Computed values

Within MACE-MPA-0 (machine-learned potential), Al₄In₂N₅Sb in P3m1 (remark: without LO-TO splitting) is found to have a top optical phonon of 771 cm-1.

Within DFT (PBEsol), TaNbN2 in Imm2 (-1% biaxial strain in the (001) plane) is found to have a lattice constant a of 2.859 Å, a lattice constant b of 2.860 Å, a lattice constant c of 10.27 Å, a density of 11.94 g/cm³, a mean distance to the nearest neighbour of 2.191 Å and a shortest distance from N to its first shell of neighbours of 2.186 Å.